{"formula": "surface reaction CH2CCH(CH2)O(ads) + O(ads) → CH2CH(O)CCH(ads) + OH(ads) on Rh(100)", "xc": "RPBE//rev-vdW-DF2", "remark": "not checked against measurements", "reaction energy with each species adsorbed separately [eV]": -0.47}
{"formula": "reaction of adsorbed ZrCl4 with adsorbed AlCl3 to adsorbed AlCl4 and adsorbed ZrCl3 on Al-terminated D0₂₃-ZrAl3(110)", "xc": "r2SCAN+rVV10//rev-vdW-DF2", "remark": "this method puts whole depositions too far uphill", "reaction energy with each species adsorbed separately [eV]": 1.01}